Simulation summary

compound  symmetry  case  theory  remark  formation enthalpy [eV/atom]  expt.
Fe2Co3Pt  Cmmm, No. 65  -  DFT (PBE)  -  0.0  -
ordered Mg0.5Zn0.5SiO3  Cm, No. 8  -  DFT (PBEsol)  -  -2.3  -
GaAlO3  R-3, No. 148  -  PBE+D3(BJ)  doubtful: it includes the strain energy of another functional's geometry  -2.5  -
SnGe11  P3m1, No. 156  -  AM05  doubtful: it includes the strain energy of another functional's geometry  0.0  -
Al5InAs6  Cm, No. 8  -  r2SCAN meta-GGA  doubtful: it includes the strain energy of another functional's geometry  -0.6  -
ordered Sn0.1Si0.9  R3m, No. 160  -  PET-OMAD-S (machine-learned potential)  -  0.1  -
InAu2PbSn2  R3m  -  DFT (PBEsol)  -  -0.2  -
In2GaB2Sb5  Imm2, No. 44  -  MACE-MPA-0 (machine-learned potential)  -  0.2  -
MoIr  P-3m1, No. 164  -  PET-OMAD-S (machine-learned potential)  -  0.1  -
Sn3Si3C4Ge2  P3m1  -  rSCAN  doubtful: it includes the strain energy of another functional's geometry  0.5  -
Pt4Pd3NiSi8  Pm, No. 6  -  TPSS  doubtful: it includes the strain energy of another functional's geometry  -0.6  -
Ga6AlP3As4  R3m  -  DFT (PBEsol)  -  -0.4  -
Cu5NiSn2  Pm, No. 6  -  DFT (PBEsol)  -  -0.1  -
WSi2C3  P3m1, No. 156  -  DFT (PBEsol)  -  0.1  -
hafnium monosilicide  Cmmm, No. 65  -  rSCAN  doubtful: it includes the strain energy of another functional's geometry  -0.5  HfSi (Pnma): formation enthalpy = -34 kcal/mol (298 K, listed as formation energy)
ordered Sn0.75Si0.25S2  Immm, No. 71  -  MACE-MPA-0 (machine-learned potential)  -  -0.2  -
Mn2ZnO3  Immm  -  PBE+U  -  -1.9  -
Fe2CoCu  P2/m  -  PET-OMat-S (machine-learned potential)  -  0.1  -
La2HfN2Te2  P-6m2, No. 187  -  r2SCAN+rVV10  doubtful: it includes the strain energy of another functional's geometry  -1.2  -
K6ZnS4  P63mc, No. 186  -  PET-OMAD-S (machine-learned potential)  -  -1.1  -
Co7FeNi8  Fmmm  -  MACE-MPA-0 (machine-learned potential)  -  0.0  -
Ni3Cu3Si2  Pmm2, No. 25  -  r2SCAN meta-GGA  -  -0.2  -
Lu2Y3V2O12  C2/m, No. 12  -  PBE+U  -  -3.6  -
ordered Ga0.5Al0.5Sb  P3m1, No. 156  -  DFT (PBEsol)  -  -0.1  -
PdNiGe2  Pmn21  -  SCAN  doubtful: it includes the strain energy of another functional's geometry  -0.4  -
double perovskite La2CrFeO6  R-3, No. 148  -  AM05  not the ground state; doubtful: it includes the strain energy of another functional's geometry  -2.6  -
YAl2InN4  P2/m  -  DFT (PBE)  doubtful: it includes the strain energy of another functional's geometry  -0.8  -
MgZn2O3  Cm, No. 8  ordered Cm structure with 39% unlike-atom pairs  SevenNet-l3i5+D3(BJ) (machine-learned potential)  -  -1.9  -
ordered AlAs0.75P0.25  P-43m, No. 215  -  DFT-LDA  -  -0.5  -
TaIrCo2  P4/mmm, No. 123  -  DFT (PBEsol)  -  -0.4  -
stannic sulfide  I-42d, No. 122  -  revPBE  doubtful: it includes the strain energy of another functional's geometry  -0.2  SnS2 (P-3m1): formation enthalpy = -40 kcal/mol (298 K)
Ba2TiPbO6  P4/mmm, No. 123  -  r2SCAN meta-GGA  doubtful: it includes the strain energy of another functional's geometry  -2.7  -